| Formula | Functional | Remark | Harmonic Gibbs free energy of adsorption at 10 Pa and 200 °C [eV] | Harmonic Gibbs free energy of adsorption at 10 Pa and 300 °C [eV] | Harmonic Gibbs free energy of adsorption at 10 Pa and 400 °C [eV] |
|---|---|---|---|---|---|
| Mo(CO)₆(ads) on Mo(111) | optB88-vdW//rev-vdW-DF2 | the same calculation in rev-vdW-DF2 missed its lab check on binding energies | -2.63 | -2.30 | -1.97 |
| cyclo[CH₂CH₂CH₂CH₂CHCH] surface species on ruthenium (101̄5) | r²SCAN+rVV10//rev-vdW-DF2 | the same calculation in rev-vdW-DF2 missed its lab check on binding energies | -0.97 | -0.71 | -0.45 |
| IrCp(CO)2 adsorbed on Ir(211) | optB88-vdW//rev-vdW-DF2 | the same calculation in rev-vdW-DF2 missed its lab check on binding energies; a pose with a barely broken bond is lower; some starts fell apart, so it may be short-lived | -3.27 | -2.96 | -2.65 |
| SiF₃N(CH₃)₂ adspecies on the Si termination of C54 TiSi₂(111) | rev-vdW-DF2 | this method missed its lab check on binding energies | 0.77 | 1.03 | 1.28 |